Simulation summary

AuAg<sub>4</sub>In (Cmmm), (010)-oriented surface, film thickness 12.5 Å / DFT (PBEsol) / calculated band gap 0.00 eV
lithium azide (LiN<sub>3</sub>) (C2/m), (010)-oriented surface, film thickness 9.9 Å / PBEsol+D3(BJ) / calculated band gap 3.99 eV